Simulation summary

## I2 Mg2 Te1 (space group R-3m, no. 166)
r²SCAN+rVV10 results
net magnetization: 0.00 μ_B/atom